Computed values

Crystal & Symmetry & System & Theory & Softest optical mode frequency at q = 0 (negative if unstable) [1/cm] \\
\hline
orthorhombic Co5 Hf1 & Cmmm & - & PET-OMat-S (machine-learned potential) & 103.8 \\
trigonal O8 W2 Zr1 & P-3m1 & - & MACE-MPA-0+D3(BJ) (machine-learned potential) & 45.67 \\
trigonal C2 Hf3 N1 & P-3m1 & - & DFT (PBEsol) & 104.4 \\
orthorhombic Ca1 Ga1 N1 O1 & Pca21 & - & MACE-MPA-0 (machine-learned potential) & 92.96 \\
B3AlSb3As & Pmm2 & - & DFT (PBEsol) & 53.68 \\
wurtzite ZnS & - & +3% biaxial strain in the (11-20) plane & AM05 & 75.87 \\
tetragonal Ag2 Si2 Y1 & I4/mmm & - & PET-OMAD-S (machine-learned potential) & 94.41 \\
Ti4PbSiC2 & P-6m2 & - & PET-OMAD-S (machine-learned potential) & 56.04 \\